NiCoTi$_{2}$Si$_{2}$ (Pmc2$_{1}$) by r2SCAN → electronic density of states near the Fermi level (within about 0.4 eV) 0.676 states/eV per atom, excess enthalpy over a mechanical mixture of Pnma TiCoSi and Pnma TiNiSi 9.774 meV/atom
Mo$_{3}$TiSe$_{2}$Te$_{6}$ (P3m1), P$_{\mathrm{Te}}$ (site 1 of 6), substitution level 1/18 by rVV10 → electronic density of states near the Fermi level (within about 0.4 eV) 0.409 states/eV per atom
TaNbSi3C5 (P3m1), neutral Ta-on-Nb antisite, 40-atom cell by r2SCAN → electronic density of states near the Fermi level (within about 0.4 eV) 0.299 states/eV per atom
CrMnYSi$_{2}$ (I-4m2), Ti$_{\mathrm{Mn}}$, substitution level 1/5 by r2SCAN → electronic density of states near the Fermi level (within about 0.4 eV) 0.391 states/eV per atom, spin polarization near E$_{F}$ -24.21 %, net spin magnetisation per cell 0.729 Bohr magnetons, largest local spin magnetic moment μ$_{spin}$ 3.459 Bohr magnetons
VTiTaC3 (P3m1) by LDA → electronic density of states near the Fermi level (within about 0.4 eV) 0.369 states/eV per atom
ordered Zr$_{0.75}$Ti$_{0.25}$N (Cmmm), V$_{\mathrm{N}}^{0}$ (next to 2 Ti and 4 Zr), calculated in a cell of 32 atoms by LDA → electronic density of states near the Fermi level (within about 0.4 eV) 0.368 states/eV per atom
La3Pd2Sn4 (C2/m), Sr substituting for La (8-fold site), 1 in 12 by r2SCAN → electronic density of states near the Fermi level (within about 0.4 eV) 0.518 states/eV per atom
Pt$_{2}$EuSi$_{2}$ (C2/m) by r2SCAN → electronic density of states near the Fermi level (within about 0.4 eV) 1.140 states/eV per atom, largest local spin magnetic moment μ$_{spin}$ 6.760 Bohr magnetons